DFT results

At the r2SCAN level, BaAu2Sb2 (space group #139) shows a net spin moment of 0.00 μB per atom.